When [Al(C2H5O7P2)(OH)(H2O)3]- (solvent: water) (octahedral, singlet, ligand bound by 2 phosphoryl O, protonated at alcohol O and phosphoryl O; ligand, in any protonation state: 1-hydroxyethane-1,1-diphosphonate) is calculated with B3LYP-D4/C-PCM with no outer waters, the shortest bond length from Al to the ligand's phosphoryl O is 1.854 Å, the longest bond length from Al to the ligand's phosphoryl O is 1.874 Å, the bond length from Al to hydroxide is 1.834 Å, the shortest bond length from Al to water is 1.968 Å and the longest bond length from Al to water is 1.994 Å.